{"compound": "α-cristobalite SiO2(101) with 4.9 single silanols per nm²", "system": "Cl atom (in ClHOSb; bonded to Sb) of the adsorbed product of the step O-SbCl2* + H2O → O-SbCl(OH)* + HCl (earlier: SbCl3 binds at O-H and loses Cl as HCl), coverage 0.61 per nm²", "method": "r²SCAN+rVV10", "remark": "the product may have lower forms", "bond length Cl-Sb [Å]": 2.35, "height above the adsorbate-free surface's top heavy atom [Å]": 2.5}
{"compound": "m-hafnia", "system": "defect pair of an O self-interstitial and a Ti-for-Hf substitution, charge +1, spin 1/2, about C1 symmetry, nucleus: O with 1 O at 1.36 Å and 3 Hf at 2.17 to 2.75 Å, part of the defect and with the most spin", "method": "DFT-HSE06", "isotropic ¹⁷O hyperfine coupling a [MHz]": -45.8, "axial ¹⁷O hyperfine coupling b (A∥ = a + 2b) [MHz]": -102, "net spin on the atom (in its Voronoi cell) [electrons]": 0.550, "net s spin on the atom (in its PAW sphere) [electrons]": 0.009, "net p spin on the atom (in its PAW sphere) [electrons]": 0.498}